Calculated properties

K3BAs2 (C2/c, No. 15) was studied in r2SCAN+rVV10, where its mass per unit volume equals 2.44 g cm⁻³ and its cohesive energy (E_coh) equals 3.00 eV atom⁻¹. Experimentally, it has a density of 2.464 g/cm³ (monoclinic, calculated from X-ray cell). Zr3Rh5 (Cmcm, No. 63) was studied in r2SCAN meta-GGA, where its mass per unit volume equals 9.95 g cm⁻³, its E_compound − E_competing phases equals -31 meV atom⁻¹, its cohesive energy (E_coh) equals 6.40 eV atom⁻¹ and its N(E_F) equals 0.36 per eV per atom. Within GGA-PBEsol, Ba2Mo3As3 (P-6m2, No. 187) is found to have a mass per unit volume of 7.00 g cm⁻³ and a N(E_F) of 0.15 per eV per atom. Within r2SCAN+D4, Nb2S4IBr3 (Cm, No. 8) is found to have a mass per unit volume of 4.53 g cm⁻³. Within r2SCAN+D4, Ti(SCN)2Cl2 (P21/c, No. 14) is found to have a mass per unit volume of 2.13 g cm⁻³ and an E_compound − E_competing phases of 202 meV atom⁻¹. Within vdW-DF3-opt2, SnTe (Pnma, No. 62) is found to have a mass per unit volume of 6.44 g cm⁻³, an E_compound − E_competing phases of 26 meV atom⁻¹ and a N(E_F) of 0.01 per eV per atom. Experiment gives SnTe (Fm-3m) a density of 6.48 g/cm³. CaPdH (Pmma, No. 51) was studied in r2SCAN meta-GGA, where its mass per unit volume equals 5.39 g cm⁻³, its cohesive energy (E_coh) equals 3.45 eV atom⁻¹ and its N(E_F) equals 0.248 per eV per atom. Within r2SCAN meta-GGA, LiBO2 (I-42d) is found to have a mass per unit volume of 2.89 g cm⁻³. Experiment gives LiBO2 (phase not stated) a density of 2.18 g/cm³ (298 K, monoclinic). PbSn (P4/mmm) was studied in GGA-PBEsol, where its mass per unit volume equals 9.55 g cm⁻³ and its N(E_F) equals 0.42 per eV per atom. Within GGA-PBEsol, Rh2H3 (P-4m2, No. 115) is found to have a mass per unit volume of 9.33 g cm⁻³ and a N(E_F) of 0.82 per eV per atom. Within r2SCAN meta-GGA, Li6Sb (R-3m) is found to have a mass per unit volume of 2.10 g cm⁻³, an E_compound − E_competing phases of 22 meV atom⁻¹, a cohesive energy (E_coh) of 2.12 eV atom⁻¹ and a N(E_F) of 0.21 per eV per atom. Within r2SCAN meta-GGA, YPt2B2C (I4/mmm) is found to have a mass per unit volume of 11.02 g cm⁻³, an E_compound − E_competing phases of 72 meV atom⁻¹ and a N(E_F) of 0.37 per eV per atom. Within r2SCAN meta-GGA, LiTcN2 (P63/mmc) is found to have a mass per unit volume of 6.12 g cm⁻³, an E_compound − E_competing phases of -172 meV atom⁻¹ and a cohesive energy (E_coh) of 4.94 eV atom⁻¹. Within r2SCAN meta-GGA, Ta2O5 (I-4) is found to have a mass per unit volume of 7.66 g cm⁻³, an E_compound − E_competing phases of -108 meV atom⁻¹ and a cohesive energy (E_coh) of 7.39 eV atom⁻¹. In experiments on Ta2O5 (rhombic), the density is 8.2 g/cm³ and the cohesive energy is 7.1745 eV per atom (0 K). Within r2SCAN meta-GGA, Zr3TiO8 (P1, No. 1) is found to have a mass per unit volume of 5.43 g cm⁻³, an E_compound − E_competing phases of 22 meV atom⁻¹ and a cohesive energy (E_coh) of 7.32 eV atom⁻¹. Cs2HgS2 (C2/m) was studied in r2SCAN+rVV10, where its mass per unit volume equals 4.23 g cm⁻³ and its cohesive energy (E_coh) equals 2.71 eV atom⁻¹. Within r2SCAN+rVV10, KBe2(BO3)F2 (R-3c) is found to have a mass per unit volume of 2.54 g cm⁻³, an E_compound − E_competing phases of -22 meV atom⁻¹ and a cohesive energy (E_coh) of 5.89 eV atom⁻¹. Experiment gives KBe2(BO3)F2 (R32) a density of 2.4 g/cm³ (single crystal). CaYBC2 (P21/m, No. 11) was studied in r2SCAN meta-GGA, where its mass per unit volume equals 3.67 g cm⁻³ and its cohesive energy (E_coh) equals 5.98 eV atom⁻¹. AlHfTe (P4/nmm) was studied in r2SCAN+rVV10, where its mass per unit volume equals 8.51 g cm⁻³, its E_compound − E_competing phases equals 190 meV atom⁻¹, its cohesive energy (E_coh) equals 4.88 eV atom⁻¹ and its N(E_F) equals 0.46 per eV per atom. GaVO4 (I-4, No. 82) was studied in r2SCAN meta-GGA, where its mass per unit volume equals 2.62 g cm⁻³, its E_compound − E_competing phases equals 37 meV atom⁻¹ and its cohesive energy (E_coh) equals 5.44 eV atom⁻¹. Ba2Mg(BO3)2 (R-3m) was studied in r2SCAN meta-GGA, where its mass per unit volume equals 5.05 g cm⁻³, its E_compound − E_competing phases equals -32 meV atom⁻¹ and its cohesive energy (E_coh) equals 6.22 eV atom⁻¹. CsGeI2Br (Cm, No. 8) was studied in r2SCAN+rVV10, where its mass per unit volume equals 4.52 g cm⁻³, its E_compound − E_competing phases equals 4 meV atom⁻¹ and its cohesive energy (E_coh) equals 2.88 eV atom⁻¹. Within r2SCAN meta-GGA, rhombohedral Ni3S2 is found to have a mass per unit volume of 6.07 g cm⁻³, an E_compound − E_competing phases of -43 meV atom⁻¹, a cohesive energy (E_coh) of 4.41 eV atom⁻¹ and a N(E_F) of 0.40 per eV per atom. In the lab, it shows a density of 5.82 g/cm³ (heazlewoodite, measured specific gravity, natural mineral) and a cohesive energy of 4.3 eV per atom. CaCuGa (Pnma, No. 62) was studied in r2SCAN meta-GGA, where its mass per unit volume equals 4.97 g cm⁻³, its E_compound − E_competing phases equals 0 meV atom⁻¹, its cohesive energy (E_coh) equals 3.32 eV atom⁻¹ and its N(E_F) equals 0.41 per eV per atom. LaSiI (P-3m1, No. 164) was studied in r2SCAN+rVV10, where its mass per unit volume equals 5.34 g cm⁻³, its E_compound − E_competing phases equals -23 meV atom⁻¹, its cohesive energy (E_coh) equals 4.78 eV atom⁻¹ and its N(E_F) equals 0.29 per eV per atom. Within r2SCAN meta-GGA, CuNbCl6 (R-3, No. 148) is found to have a mass per unit volume of 3.39 g cm⁻³, an E_compound − E_competing phases of 25 meV atom⁻¹ and a cohesive energy (E_coh) of 3.53 eV atom⁻¹. SiP2OF2 (P-1, No. 2) was studied in r2SCAN+rVV10, where its mass per unit volume equals 2.51 g cm⁻³, its E_compound − E_competing phases equals 28 meV atom⁻¹ and its cohesive energy (E_coh) equals 4.92 eV atom⁻¹. Within r2SCAN meta-GGA, Pd5InP (P4/mmm, No. 123) is found to have a mass per unit volume of 10.37 g cm⁻³, an E_compound − E_competing phases of -65 meV atom⁻¹, a cohesive energy (E_coh) of 4.36 eV atom⁻¹ and a N(E_F) of 0.15 per eV per atom. Within r2SCAN meta-GGA, YPd2 (I4/mmm, No. 139) is found to have a mass per unit volume of 8.79 g cm⁻³, an E_compound − E_competing phases of 147 meV atom⁻¹, a cohesive energy (E_coh) of 4.87 eV atom⁻¹ and a N(E_F) of 0.59 per eV per atom. Within r2SCAN meta-GGA, CoNiSiP (Pmc21) is found to have a mass per unit volume of 6.35 g cm⁻³, an E_compound − E_competing phases of 40 meV atom⁻¹, a cohesive energy (E_coh) of 4.83 eV atom⁻¹ and a N(E_F) of 0.31 per eV per atom. Within r2SCAN meta-GGA, LiZrAlSi2 (P3m1, No. 156) is found to have a mass per unit volume of 3.32 g cm⁻³, an E_compound − E_competing phases of 224 meV atom⁻¹, a cohesive energy (E_coh) of 4.36 eV atom⁻¹ and a N(E_F) of 0.20 per eV per atom. Within r2SCAN meta-GGA, LaHgCd (P-6m2, No. 187) is found to have a mass per unit volume of 9.33 g cm⁻³, an E_compound − E_competing phases of -2 meV atom⁻¹ and a N(E_F) of 0.74 per eV per atom.